Task: estimate the PBE+D2 result for α-quartz silica (P3$_{2}$21, #154) (remark: doubtful: it includes the strain energy of another functional's geometry).
Answer: total-energy difference E − E_P43212 -14.86 meV per atom

Q: What does PBE give for 4H-germanium?
A: The total-energy difference E − E_P43212 is -128.0 meV per atom.